First-principles data

## (10-10) surface of β-Si3N4 bearing 4.5 NH2 and 4.5 NH per square nanometer, band of the rock of NH2 bonded to Si (the higher in wavenumber of 2 such; one mode per cell) at the reacting site after the step N-H* + Hf(NMe2)4 → N-Hf(NMe2)3* + HNMe2, cell covering 1.3 square nanometres
r²SCAN+rVV10 results
remark: not checked against measurements; the product may have lower forms
surface-normal component of the infrared intensity per cell: 0.1 km/mol

## amorphous SnO2, one Kr atom, at one cell's bottleneck, in a ring of 5 Sn and 5 O atoms, centred 1.64 Å from the nearest atom of the undisturbed glass, closest contact Kr to O 2.59 Å
r²SCAN+rVV10 results
remark: a learned potential made the glass; bonds of the glass change
hop length: 3.7 Å
Δr_max of the glass atoms (initial to final state of the jump): 0.8 Å
energy barrier for that single jump from its higher-energy side at coarser settings: 0.18 eV
saddle-point energy of that single hop relative to its lower-energy endpoint (lower-precision settings): 3.15 eV

## crystalline BP (F-43m) containing 3.12 Sn_B impurities per hundred B sites (1.3×10²¹ cm⁻³), without spin-orbit coupling, periodic arrangement of neutral dopant atoms, undoped bulk r2SCAN cell dimensions
HSE06 on r²SCAN geometries results
remark: this method missed its lab check
theoretical energy gap change due to doping, between the band edges of host character: -0.181 eV

## Ga-Zn-O in the amorphous phase (Ga:Zn at. ratio 1:5), O atom (bonded to 3 Ga; 3.57 Å from the defect) at an O vacancy holding one H (charge -1; as H on metal; the missing O was bonded to 1 Ga and 3 Zn; nearest metals Ga at 1.6 Å, Zn at 1.8 Å, Zn at 2.1 Å, Zn at 2.7 Å and Ga at 3.2 Å)
DFT-r2SCAN results
remark: such values missed their lab check; a learned potential made the glass; metals trap two of the electrons, and in HSE06 such forms are almost never as stable as charge +1
¹⁷O quadrupole coupling constant (C_Q): 4.59 MHz
η (EFG): 0.28